First-principles data

formula	symmetry	case	functional	remark	result
cubic CuGa2	No. 225	-	rSCAN	-	density of states within about 0.2 eV of the Fermi level 0.292 states/eV per atom; mean Fermi velocity 12.97 10⁵ m/s
YbBiSb	Amm2	(100) surface, 11.4 Å film	PBE	doubtful	density of states within about 0.2 eV of the Fermi level 1.187 states/eV per atom
tetragonal C2HfTa	No. 123	-	PBE	-	density of states within about 0.2 eV of the Fermi level 0.266 states/eV per atom; mean Fermi velocity 8.058 10⁵ m/s
HfSTe	P63mc	sheet, 3 layers	PBE	-	density of states within about 0.2 eV of the Fermi level 0.301 states/eV per atom
monoclinic Se4SnTa	No. 12	2D sheet, 2 layers	r²SCAN+rVV10	-	density of states within about 0.2 eV of the Fermi level 0.251 states/eV per atom
rutile VO2	P42/mnm	-	r2SCAN	-	density of states within about 0.2 eV of the Fermi level 0.771 states/eV per atom
2H-S2Ta	-	-	optB88-vdW	-	density of states within about 0.2 eV of the Fermi level 0.768 states/eV per atom
rhombohedral C2NbZr	No. 166	(10-10)-oriented surface, 5.6 Å film	PBEsol	-	density of states within about 0.2 eV of the Fermi level 0.553 states/eV per atom